compound, symmetry, system, functional, remark, average electron effective mass [m_0], lab value
tetragonal KLiTe, No. 129, -, r²SCAN+D3(BJ), -, 0.27, -
anatase titanium dioxide, No. 141, -, DFT-PBE, -, 0.61, "electron mass 1 m_e (anatase, approximate)"
cubic Na5Li3Te4, No. 215, -, DFT-PBEsol, -, 0.22, -
greenockite (cadmium sulfide), -, -, DFT (LDA), -, 0.11, "electron mass 0.21 m_e (wurtzite, 300 K)"
PbAs2O6, P-31m, on the lattice of PbSb2O6, DFT (r2SCAN), -, 0.34, -
tetragonal Al2PAs, No. 115, -, WC, -, 0.29, -
YCuO2, R-3m, on the lattice of LaCuO2, DFT-PBE, -, 0.76, -
GaP (gallium phosphide), -, -, DFT-PBE, -, 0.10, electron mass 0.35 m_e (zincblende)
GaAlP2, P-4m2, -, DFT (LDA), doubtful, 0.33, -
orthorhombic Sn3SiO8, No. 71, -, DFT-PBEsol, -, 0.22, -
3C-silicon carbide, -, "-3.6% equibiaxial strain in (001), other strain components zero", revTPSS, -, 0.27, "unstrained SiC (zincblende, F-43m): electron mass 0.31 m_e"
trigonal HgCd2S3, No. 156, -, DFT-PBEsol, -, 0.05, -
B2NP, Pmc21, -, DFT-PBE, doubtful, 0.28, -
CdCl2-type cadmium bromide, -, +4.5% uniaxial deformation along [11-20], DFT (LDA), -, 0.23, -
GaAs (gallium arsenide), -, -, DFT-PBE, -, 0.03, "electron mass 0.067 m_e (cubic, 300 K)"
trigonal In2ScN3, No. 164, -, mBJ, -, 0.23, -
trigonal K2Sb2Al2O7, No. 164, -, DFT-PBEsol, -, 0.68, -
tetragonal Sr4H4BrCl3, No. 107, -, DFT-PBEsol, -, 0.53, -
orthorhombic CaBr2 (calcium bromide), No. 58, at the lattice parameters of CaCl2, DFT-PBE, -, 0.76, -
zinc-blende aluminum phosphide, -, -, DFT (r2SCAN), -, 0.32, -
rhombohedral NaN3 (sodium azide), No. 166, initial space group R-3m, DFT-PBEsol, -, 1.47, -
tetragonal Ga2AlP2Sb, No. 119, -, DFT (LDA), -, 0.11, -
trigonal MgZnTe2, No. 156, -, DFT-PBEsol, -, 0.11, -
rorisite (CaFCl), No. 129, (001)-plane biaxial strain: -3%, DFT (LDA), -, 0.64, -